DFT results

Calculations on Ti on Hf's site next to Zr on Hf's site in monoclinic HfO2 [P21/c] (charge +1, spin 1/2, about C1 symmetry, nucleus: O with 1 Zr at 2.03 Å and 2 Hf at 2.07 to 2.15 Å, 2.75 Å from the atom with the most spin) with r2SCAN on HSE06 geometries yield a CQ(¹⁷O) of 1.01 MHz and a Voronoi atomic spin population ρ of 0.052 electrons.